DFT results

formula & case & theory & remark & E$_{form}$,min + E$_{mig}$ (long-range), charge +2 [eV] \\
\hline
O-site vacancy in 2:1 In:Ga amorphous oxide (cation atomic ratio) & 180-atom sample no. 3, Fermi level at the conduction band minimum, against ½O2 & HISS & a learned potential made the glass; not checked against measurements & 3.60 \\